[optB88-vdW//r2SCAN+rVV10] amorphous HfO2 with 6.7×10¹⁴ OH/cm², GaCl3 adsorbed on a full inhibitor layer of aniline (bound by aniline + OH* → C6H6N* + H2O; 4.2 per nm²), less one molecule per cell,, 1.19 nm² cell (remark: not checked against measurements; one patch of a glass that a learned potential made): molecular ΔE_ads (negative for binding) = -1.19 eV